{"formula": "Mg2GeO4", "sg": "R-3", "xc": "HSE06", "magnetic moment [μB per atom]": 0.00}
{"formula": "NbTeSe", "sg": "R3m", "xc": "r2SCAN", "remark": "the magnetic order is undecided", "magnetic moment [μB per atom]": 0.29}
{"formula": "CaLaPt8B2", "sg": "P6/mmm", "xc": "r2SCAN", "theoretical bandgap energy [eV]": 0.00}
{"formula": "YIn2Sn", "sg": "P4/mmm", "xc": "PBEsol", "B0 [GPa]": 64}
{"formula": "CaLaPt2P2", "sg": "P-3m1", "xc": "r2SCAN", "volume per atom [Å³/atom]": 20.5}
{"formula": "SrYScTe4 (111) surface", "sg": "P2/m", "xc": "r2SCAN", "specific surface energy [J/m²]": 0.32}
{"formula": "InTe", "sg": "R3m", "xc": "DD-RSH-CAM with spin-orbit coupling", "theoretical difference between the lowest direct and fundamental band gaps (E_dir − Eg) in DD-RSH-CAM [eV]": 0.19}
{"formula": "Tb3GaTe2", "sg": "Immm", "xc": "r2SCAN", "D_calc [g/cm³]": 7.80, "formation energy with respect to competing phases [meV/atom]": 17, "N(EF) [per eV per atom]": 0.27}